r2SCAN+rVV10 predicts that Sn3S5Se in R3, #146 has an electron effective mass of 0.41 electron masses.

WC gives CuSiAsS in R3m, #160 (remark: doubtful: it includes the strain energy of another functional's geometry) a formation energy of -0.29 eV per atom.

GGA-PBEsol gives Ag2AlBTe2Se2 in C2 a density of 5.796 g/cm³, a mean distance to the nearest neighbour of 2.315 Å, a lattice constant a of 8.432 Å, a lattice constant b of 10.72 Å, a lattice constant c of 5.838 Å and a β of the conventional cell of 133.6 °.

PET-MAD-S 1.6 (machine-learned potential) gives Pd4CuSi3 in P4/mmm, #123 a formation energy of -0.30 eV per atom.